Relaxed structures from a DFT study of an O vacancy near the interface of amorphous Hf0.5Zr0.5O2 on amorphous SiO2

They can include metastable forms and reference structures, such as a clean host or a free molecule. Learned potentials proposed many of the starting structures, and made any amorphous part.

A reaction's end (HHf20O149Si35Zr20, charge +1), relaxed in r2SCAN:
225
Lattice="11 0 0 0 11 0 0 0 24.4819" pbc="T T T"
O 7.031 3.701 0.061
Hf 7.997 7.368 0.1
Si 7.99 2.385 0.17
Zr 3.251 10.751 0.251
O 1.157 3.296 0.55
O 0.728 8.658 0.457
O 7.032 1.267 0.933
Hf 4.291 7.585 0.925
O 9.299 2.813 1.07
Zr 10.591 4.686 1.147
O 6.21 8 1.22
Hf 10.762 10.266 1.242
O 1.534 0.255 1.313
O 8.665 5.858 1.44
O 9.027 8.726 1.391
Zr 7.275 10.11 1.49
O 3.956 0.869 1.881
O 3.362 9.246 1.935
O 9.089 0.173 2.005
Zr 2.224 2.145 2.06
O 0.594 5.957 2.338
O 4.207 3.337 2.459
O 3.39 6.706 2.51
Hf 5.675 1.937 2.686
O 5.834 10.811 2.937
O 0.238 1.703 3.022
O 7.381 3.01 2.961
O 0.214 9.108 2.968
Hf 9.272 1.947 3.1
Hf 7.83 4.991 3.12
O 9.783 4.185 3.223
Hf 1.658 7.662 3.307
O 7.554 9.167 3.328
O 1.75 3.659 3.426
Zr 9.345 8.278 3.439
Zr 3.696 10.477 3.54
Zr 3.882 4.995 3.63
O 5.9 5.482 3.568
O 2.563 1.068 3.946
O 8.295 6.641 4.277
O 8.218 0.644 4.382
Zr 0.338 5.044 4.389
O 10.912 7.147 4.527
O 2.708 8.804 4.596
O 5.404 1.706 4.652
O 2.17 6.031 4.68
Zr 6.696 10.164 4.882
Hf 1.135 2.072 4.982
O 9.982 2.439 5.229
O 4.69 10.208 5.26
O 3.916 3.915 5.372
O 7.539 4.407 5.38
O 9.259 9.078 5.378
O 6.174 8.224 5.502
O 0.293 0.251 5.597
Zr 6.512 6.249 5.606
O 4.47 6.346 5.625
O 1.273 3.912 5.877
Zr 9.23 0.433 6.116
O 10.137 5.317 6.11
Hf 4.168 8.405 6.211
Hf 4.508 2.223 6.355
Zr 9.816 7.341 6.36
O 2.481 1.638 6.596
Zr 8.925 3.7 6.576
Hf 2.791 5.199 6.624
O 7.327 10.703 6.753
O 7.994 6.702 7.093
Zr 0.955 10.136 7.085
O 0.521 8.103 7.188
O 8.421 1.873 7.254
O 2.871 9.705 7.359
O 4.886 0.609 7.611
O 5.967 2.934 7.642
O 3.248 7.017 7.595
O 9.952 10.395 7.78
O 3.471 3.713 7.98
O 1.272 5.555 8.022
O 5.113 8.782 7.995
O 0.123 2.992 8.238
O 5.797 5.736 8.241
Zr 6.794 1.009 8.321
Zr 1.927 2.202 8.514
O 8.809 4.252 8.571
O 1.145 0.33 8.687
Hf 1.667 7.453 8.828
Hf 7.785 6.059 9.043
Hf 4.037 10.355 9.011
O 9.804 6.602 9.201
Hf 5.145 4.027 9.286
Zr 10.862 4.676 9.253
Hf 4.864 7.353 9.402
O 3.446 1.402 9.642
O 8.464 1.134 9.74
O 3.164 8.519 9.726
O 0.445 8.931 9.748
O 6.066 10.498 9.689
O 6.912 7.651 9.821
Zr 10.242 10.798 9.766
O 3.791 5.731 10.096
O 5.983 2.275 10.154
O 6.901 4.646 10.297
O 1.067 6.252 10.482
Hf 8.055 2.941 10.632
O 9.106 9.323 10.759
O 0.05 1.074 10.992
O 9.93 3.757 10.969
Zr 10.389 7.651 10.964
Zr 7.076 9.38 11.058
O 5.091 8.308 11.348
O 3.901 10.589 11.357
Hf 4.208 1.622 11.532
O 4.153 3.775 11.517
Hf 2.488 5.284 11.656
O 8.825 6.604 11.798
Hf 0.355 2.718 11.977
H 4.82 4.075 12.158
Si 4.165 9.277 12.274
O 7.353 10.877 12.288
O 2.411 1.898 12.452
O 7.919 2.435 12.496
O 0.442 7.448 12.636
O 5.493 1.586 13.004
O 7.213 8.16 13.025
O 2.857 8.707 13.026
Si 7.064 1.209 13.146
O 1.035 4.415 13.171
O 3.474 5.987 13.226
Si 8.316 6.958 13.274
O 5.181 9.697 13.499
O 0.327 1.944 13.835
Si 1.844 1.436 13.939
O 7.66 5.737 14.09
O 1.95 10.863 14.069
Si 0.043 7.467 14.195
O 9.432 7.667 14.216
Si 6.181 8.662 14.233
Si 2.231 9.337 14.401
O 9.664 4.179 14.501
Si 4.341 6.067 14.582
O 5.405 7.309 14.602
O 7.494 0.951 14.681
Si 0.262 4.552 14.654
O 5.055 4.605 14.732
O 0.844 8.68 14.874
O 2.796 2.14 15.012
O 0.429 6.126 14.981
Si 8.35 4.801 15.237
O 7.107 9.398 15.329
O 3.291 9.212 15.604
O 7.226 3.784 15.833
Si 7.726 10.848 15.821
O 0.734 3.819 16.009
O 3.538 6.291 15.981
Si 5.614 3.85 16.075
O 4.996 2.37 16.316
O 9.283 10.868 16.293
Si 3.449 1.929 16.476
O 8.861 5.712 16.472
O 3.19 0.431 16.978
O 0.392 1.344 16.963
Si 3.41 9.851 17.081
O 6.921 0.228 17.163
Si 0.974 2.851 17.28
O 5.072 4.692 17.366
Si 4.306 6.132 17.411
Si 10.07 0.575 17.531
O 2.58 2.834 17.502
O 5.53 7.166 17.619
O 4.887 9.673 17.625
Si 8.964 5.72 18.08
O 2.446 9.048 18.091
Si 6.214 10.282 18.245
O 9.212 1.711 18.332
O 10.315 6.465 18.548
O 3.234 6.481 18.57
O 0.263 3.327 18.658
O 8.818 4.229 18.653
O 7.087 8.985 18.667
O 10.392 10.469 18.67
O 7.778 6.502 18.774
Si 6.539 7.47 18.843
Si 9.738 3.019 19.14
Si 2.644 7.875 19.199
O 5.935 0.16 19.559
Si 10.697 7.174 19.948
O 1.237 7.571 19.851
Si 9.878 10.136 20.175
O 5.877 7.169 20.286
O 9.869 8.528 20.302
O 3.621 8.425 20.386
O 8.4 10.707 20.502
Si 6.983 0.44 20.747
O 9.62 2.856 20.759
O 7.168 2.028 20.869
O 10.458 6.125 21.172
O 10.888 10.862 21.23
Si 4.676 7.573 21.279
Si 8.3 2.818 21.704
O 3.881 6.288 21.856
O 7.736 4.287 22.065
O 6.295 10.921 22.107
O 5.346 8.473 22.466
O 1.016 7.501 22.645
Si 0.396 0.313 22.686
O 0.959 1.853 22.69
Si 10.636 6.586 22.718
O 5.155 4.214 22.798
O 2.551 4.108 22.889
Si 3.833 5.134 23.008
O 1.699 10.269 23.031
O 8.507 2.043 23.137
Si 6.09 9.737 23.15
Si 6.655 4.618 23.235
O 9.393 7.455 23.22
Si 1.913 2.805 23.617
O 6.759 6.156 23.633
Si 1.572 8.656 23.589
O 10.768 5.37 23.795
O 10.393 0.003 23.889
O 7.476 9.359 23.909
O 3.147 8.598 23.985
O 3.028 1.807 24.26
O 3.894 5.897 24.431
O 5.227 10.293 24.425

A reaction's end (HHf20O149Si35Zr20, charge +1), relaxed in HSE06:
225
Lattice="11 0 0 0 11 0 0 0 24.4819" pbc="T T T"
O 7.042 3.643 0.137
Hf 8.012 7.344 0.145
Si 8.028 2.34 0.218
Zr 3.265 10.707 0.292
O 0.772 8.603 0.483
O 1.177 3.275 0.588
O 7.071 1.197 0.94
Hf 4.312 7.551 0.955
O 9.333 2.775 1.113
Zr 10.599 4.665 1.153
O 6.229 8.01 1.275
Hf 10.785 10.188 1.265
O 1.53 0.208 1.377
O 8.701 5.756 1.381
O 9.025 8.669 1.461
Zr 7.316 10.064 1.54
O 3.944 0.821 1.924
O 3.425 9.231 1.922
O 9.139 0.137 2.034
Zr 2.227 2.106 2.107
O 4.21 3.275 2.445
O 0.574 5.909 2.381
O 3.367 6.658 2.509
Hf 5.681 1.88 2.664
O 5.853 10.775 2.928
O 7.404 2.916 2.958
Hf 7.814 4.905 3.046
O 0.219 9.031 3.009
O 0.282 1.689 3.122
Hf 9.305 1.898 3.145
O 9.783 4.143 3.246
O 1.819 3.676 3.414
Hf 1.648 7.579 3.351
O 7.622 9.216 3.409
O 5.869 5.423 3.489
Zr 3.827 4.911 3.597
Zr 9.365 8.259 3.551
Zr 3.677 10.434 3.56
O 2.588 1.05 4.009
O 8.227 6.617 4.111
O 8.29 0.595 4.44
Zr 0.338 4.966 4.409
O 5.454 1.667 4.639
O 10.891 7.052 4.6
O 2.76 8.75 4.556
O 2.164 5.986 4.695
Zr 6.679 10.209 4.895
Hf 1.138 1.98 5.081
O 9.997 2.403 5.273
O 7.527 4.402 5.283
O 4.675 10.222 5.257
O 3.941 3.926 5.369
Zr 6.512 6.301 5.416
O 6.157 8.262 5.46
O 9.337 8.957 5.509
O 4.5 6.359 5.644
O 0.355 0.203 5.853
O 1.297 3.867 5.879
Zr 9.279 0.374 6.188
O 10.132 5.226 6.162
Hf 4.157 8.424 6.23
Hf 4.529 2.213 6.315
Zr 8.843 3.676 6.517
Zr 9.894 7.25 6.495
Hf 2.807 5.219 6.628
O 2.522 1.671 6.677
O 7.37 10.649 6.753
O 7.924 6.583 7.006
O 8.409 1.849 7.216
O 0.573 8.015 7.274
O 2.868 9.816 7.349
Zr 0.899 10.034 7.406
O 4.954 0.615 7.563
O 6.001 2.924 7.566
O 3.215 7.051 7.584
O 9.898 10.44 7.939
O 3.486 3.753 7.98
O 5.119 8.79 7.997
O 1.294 5.504 8.074
Zr 6.824 0.968 8.273
O 0.116 2.946 8.303
O 5.656 5.769 8.405
Zr 1.948 2.248 8.532
O 8.744 4.175 8.574
O 1.104 0.395 8.923
Hf 7.703 6.051 8.966
Hf 1.79 7.322 9.037
Hf 4.055 10.424 9.003
O 9.723 6.58 9.07
Hf 5.168 3.927 9.227
Zr 10.821 4.666 9.238
Hf 4.858 7.436 9.44
O 3.503 1.422 9.594
O 8.507 1.171 9.677
O 3.193 8.682 9.708
O 0.495 8.864 9.684
O 6.121 10.498 9.657
O 6.945 7.654 9.829
Zr 10.215 10.958 9.912
O 6.109 2.253 10.061
H 1.505 3.726 10.18
O 3.373 6.157 10.151
O 6.9 4.653 10.279
Hf 8.083 3.018 10.432
O 0.852 6.12 10.58
O 9.115 9.369 10.708
O 9.89 3.853 10.945
Zr 10.338 7.671 10.881
O 3.994 3.771 10.958
Zr 7.092 9.397 11.028
O 10.713 1.212 11.338
O 5.132 8.403 11.351
O 3.966 10.704 11.368
Hf 4.255 1.776 11.511
Hf 2.508 5.051 11.572
O 8.882 6.658 11.902
O 7.421 10.92 12.215
Si 4.2 9.384 12.267
O 2.575 2.071 12.498
O 8.25 2.383 12.456
Hf 10.354 2.666 12.588
O 0.337 7.851 12.551
O 5.693 1.807 12.879
O 7.23 8.216 13.049
Si 7.176 1.241 13.075
O 0.813 4.233 13.098
O 2.954 8.719 13.053
O 3.379 5.856 13.154
Si 8.365 7.065 13.352
O 5.224 9.796 13.492
Si 1.937 1.511 13.88
O 0.36 1.762 14
O 2.186 10.938 13.967
Si 0.051 7.667 14.114
O 7.74 5.844 14.207
Si 6.15 8.695 14.218
O 9.448 7.817 14.298
O 9.635 4.1 14.399
Si 2.331 9.42 14.398
Si 4.284 6.061 14.475
O 5.323 7.336 14.467
O 7.574 0.951 14.614
Si 0.242 4.636 14.592
O 5.056 4.647 14.704
O 0.422 6.216 14.717
O 0.93 8.777 14.869
O 2.758 2.251 15.042
Si 8.363 4.776 15.251
O 7.063 9.419 15.344
O 3.332 9.313 15.658
O 7.191 3.821 15.832
Si 7.693 10.875 15.81
O 3.459 6.316 15.858
O 0.681 3.972 15.982
Si 5.569 3.928 16.069
O 4.917 2.478 16.39
O 9.223 10.926 16.361
Si 3.362 2.031 16.513
O 9.114 5.473 16.485
O 3.056 0.534 17.003
O 0.283 1.498 16.967
O 6.825 0.307 17.09
Si 3.338 9.963 17.137
Si 0.881 2.994 17.264
O 5.063 4.849 17.316
Si 4.194 6.228 17.308
O 2.48 2.954 17.516
O 5.3 7.381 17.548
Si 10.007 0.689 17.57
O 4.771 9.883 17.789
Si 8.916 5.739 18.07
O 2.384 9.098 18.107
O 7.606 6.586 18.285
Si 6.177 10.415 18.255
O 9.136 1.825 18.36
O 3.09 6.494 18.455
O 0.137 3.505 18.611
O 10.182 6.558 18.607
O 7.011 9.073 18.62
Si 6.434 7.561 18.686
O 10.398 10.605 18.706
O 8.685 4.353 18.85
Si 9.66 3.126 19.186
Si 2.595 7.882 19.166
O 6.016 0.315 19.562
O 1.198 7.591 19.847
Si 10.657 7.233 19.988
O 5.907 7.151 20.163
Si 9.911 10.213 20.204
O 3.626 8.339 20.343
O 9.866 8.607 20.319
O 8.446 10.793 20.529
Si 7.027 0.503 20.788
O 9.638 2.897 20.799
O 7.186 2.086 20.977
O 10.429 6.173 21.198
Si 4.728 7.521 21.212
O 10.943 10.879 21.265
Si 8.347 2.852 21.783
O 3.982 6.22 21.825
O 6.339 10.892 22.099
O 7.798 4.312 22.184
O 5.404 8.443 22.381
Si 0.439 0.291 22.734
O 0.996 1.829 22.743
O 1.027 7.495 22.654
Si 10.651 6.58 22.753
O 2.602 4.065 22.919
O 5.197 4.165 22.852
Si 3.88 5.101 23.012
Si 6.104 9.703 23.128
O 1.735 10.24 23.077
O 8.57 2.046 23.189
Si 6.676 4.588 23.328
O 9.409 7.434 23.275
Si 1.609 8.62 23.613
Si 1.947 2.781 23.669
O 6.737 6.12 23.743
O 10.815 5.356 23.81
O 7.464 9.324 23.94
O 10.429 10.949 23.917
O 3.179 8.552 24
O 3.033 1.771 24.333
O 3.91 5.888 24.418
O 5.193 10.274 24.351

A reaction's end (HHf20O149Si35Zr20, charge +1), relaxed in HSE06:
225
Lattice="11 0 0 0 11 0 0 0 24.4819" pbc="T T T"
O 7.034 3.696 0.115
Hf 8.011 7.369 0.144
Si 7.993 2.382 0.226
Zr 3.279 10.76 0.279
O 0.748 8.679 0.486
O 1.18 3.291 0.587
Hf 4.307 7.596 0.934
O 7.031 1.26 0.965
O 9.303 2.81 1.119
Zr 10.601 4.671 1.167
O 6.223 8.02 1.244
O 1.56 0.25 1.336
Hf 10.779 10.282 1.287
O 9.02 8.729 1.42
O 8.692 5.847 1.483
Zr 7.272 10.104 1.508
O 3.952 0.88 1.926
O 3.415 9.272 1.924
O 9.073 0.157 2.013
Zr 2.202 2.114 2.115
O 0.619 5.905 2.348
O 4.195 3.358 2.524
O 3.4 6.698 2.503
Hf 5.66 1.946 2.736
O 7.38 3.003 3.003
O 0.209 9.085 2.983
O 5.838 10.812 2.956
O 0.218 1.585 3.065
Hf 9.271 1.915 3.132
Hf 7.867 4.975 3.169
O 9.797 4.156 3.252
Hf 1.649 7.627 3.311
O 7.555 9.169 3.343
O 1.659 3.571 3.466
Zr 9.339 8.287 3.463
O 5.934 5.489 3.615
Zr 3.695 10.467 3.555
Zr 3.941 5.03 3.667
O 2.551 1.036 3.993
O 8.303 6.653 4.299
O 8.223 0.612 4.407
Zr 0.359 4.998 4.392
O 10.914 7.114 4.507
O 2.755 8.765 4.55
O 5.376 1.705 4.684
O 2.177 6.006 4.667
Zr 6.684 10.15 4.881
Hf 1.13 2.021 5.056
O 9.991 2.393 5.256
O 4.686 10.196 5.261
O 3.907 3.923 5.377
O 7.584 4.422 5.426
O 9.286 9.069 5.391
O 6.16 8.216 5.504
O 4.475 6.345 5.611
Zr 6.523 6.258 5.631
O 0.308 0.218 5.794
O 1.272 3.904 5.893
Zr 9.233 0.392 6.135
O 10.146 5.295 6.102
Hf 4.145 8.405 6.198
Zr 9.856 7.315 6.329
Hf 4.47 2.235 6.391
Zr 8.97 3.673 6.594
Hf 2.775 5.206 6.62
O 2.46 1.683 6.68
O 7.329 10.664 6.742
O 8.031 6.719 7.079
O 8.369 1.859 7.196
O 0.488 8.106 7.205
O 2.794 9.72 7.43
Zr 0.849 10.146 7.369
O 4.905 0.577 7.583
O 3.236 7.036 7.564
O 5.931 2.904 7.677
O 9.845 10.468 7.908
O 3.469 3.74 7.971
O 1.263 5.587 8.03
O 5.109 8.791 7.973
O 0.08 3.028 8.246
O 5.799 5.782 8.196
Zr 6.784 0.967 8.254
Zr 1.91 2.296 8.602
O 8.709 4.175 8.609
Hf 1.701 7.459 8.842
O 1 0.469 8.898
Hf 7.793 6.068 8.992
Hf 4.04 10.348 9.01
Hf 5.088 4.058 9.295
Zr 10.922 4.679 9.322
O 9.777 6.565 9.266
Hf 4.912 7.382 9.383
O 3.43 1.304 9.604
O 8.468 1.218 9.686
O 3.214 8.515 9.748
O 0.474 8.981 9.65
O 6.107 10.503 9.684
O 6.96 7.658 9.816
Zr 10.165 10.979 9.877
O 3.818 5.778 10.036
O 6.014 2.274 10.149
O 6.834 4.711 10.288
Hf 8.032 3.071 10.42
O 1.092 6.301 10.528
O 9.124 9.375 10.72
Zr 10.419 7.726 10.925
O 9.794 3.895 10.985
Zr 7.096 9.367 11.038
O 3.909 3.575 11.071
O 10.822 1.214 11.313
O 5.155 8.335 11.344
Hf 4.417 1.671 11.412
Hf 2.562 5.053 11.442
O 3.95 10.612 11.356
H 1.708 1.372 11.758
O 8.965 6.694 11.944
O 7.435 10.9 12.211
Si 4.213 9.302 12.261
O 2.381 1.669 12.407
O 8.237 2.363 12.444
Hf 10.342 2.676 12.547
O 0.367 7.87 12.633
O 5.691 1.736 12.925
Si 7.199 1.211 13.088
O 0.812 4.108 13.145
O 3.346 5.838 13.118
O 7.265 8.206 13.064
O 2.975 8.667 13.079
Si 8.41 7.07 13.385
O 5.241 9.758 13.466
Si 1.786 1.327 13.954
O 0.238 1.656 14.009
O 2.031 10.781 14.136
O 7.765 5.835 14.205
Si 0.069 7.594 14.18
Si 6.154 8.658 14.213
O 9.609 4.035 14.409
Si 4.263 6.035 14.425
O 5.323 7.297 14.423
O 9.472 7.807 14.369
Si 2.369 9.27 14.471
O 7.609 0.91 14.62
Si 0.22 4.539 14.61
O 5.045 4.625 14.653
O 0.383 6.113 14.719
O 2.748 2.17 14.914
O 1.027 8.572 15.013
Si 8.358 4.752 15.25
O 7.045 9.382 15.355
O 3.446 9.227 15.671
O 7.173 3.804 15.811
O 3.455 6.297 15.821
Si 7.68 10.835 15.82
O 0.642 3.881 16.004
Si 5.552 3.913 16.019
O 4.901 2.453 16.288
Si 3.362 1.98 16.408
O 9.196 10.867 16.403
O 9.101 5.442 16.494
O 3.085 0.48 16.892
O 0.288 1.412 16.987
O 6.773 0.283 17.069
Si 3.363 9.92 17.132
Si 0.881 2.91 17.277
O 5.038 4.818 17.274
Si 4.193 6.215 17.269
O 2.49 2.879 17.436
O 5.316 7.354 17.508
Si 9.998 0.629 17.597
O 4.74 9.864 17.895
Si 8.911 5.707 18.08
O 2.352 9.083 18.068
O 7.587 6.528 18.316
Si 6.177 10.394 18.264
O 9.146 1.783 18.383
O 3.099 6.496 18.422
O 0.176 3.421 18.642
O 10.163 6.545 18.622
O 7.029 9.05 18.58
Si 6.432 7.543 18.666
O 10.383 10.552 18.736
O 8.722 4.312 18.852
Si 2.582 7.875 19.138
Si 9.684 3.081 19.207
O 6.047 0.302 19.565
O 1.196 7.564 19.827
Si 10.657 7.212 20.001
O 5.885 7.178 20.146
Si 9.905 10.189 20.243
O 3.602 8.356 20.314
O 9.876 8.584 20.367
O 8.437 10.755 20.579
Si 7.031 0.501 20.806
O 9.653 2.874 20.821
O 7.201 2.084 20.966
O 10.452 6.157 21.218
Si 4.705 7.551 21.192
O 10.935 10.894 21.277
Si 8.347 2.854 21.788
O 3.96 6.252 21.805
O 6.303 10.928 22.114
O 7.798 4.321 22.155
O 5.374 8.477 22.363
Si 0.439 0.336 22.737
O 1.001 1.871 22.729
O 1.023 7.524 22.676
O 5.195 4.208 22.822
Si 10.652 6.6 22.767
O 2.596 4.108 22.919
Si 3.877 5.139 22.997
Si 6.095 9.716 23.124
O 1.732 10.285 23.071
O 8.542 2.06 23.204
Si 6.678 4.622 23.296
O 9.407 7.455 23.27
Si 1.59 8.673 23.621
Si 1.955 2.814 23.662
O 6.761 6.155 23.698
O 10.793 5.379 23.833
O 10.432 0.02 23.928
O 7.465 9.338 23.912
O 3.163 8.605 23.999
O 3.055 1.806 24.301
O 3.921 5.933 24.398
O 5.221 10.271 24.389
